Calculated properties

gaseous P(SMe)3 (name: tris(methanethiolato)phosphine) was studied in ωB97M-V//ωB97X-D3(BJ), where its P-centred 3p character of the orbital holding the additional electron in the structurally relaxed anion equals 44 %, its S-centred 3p character of the orbital holding the additional electron in the structurally relaxed anion equals 40 %, its contribution from outside the free atoms' occupied shells to the extra electron's orbital in the optimised anion equals 4 % and its √⟨r²⟩ of the excess-electron orbital at the anion's equilibrium structure equals 2.3 Å.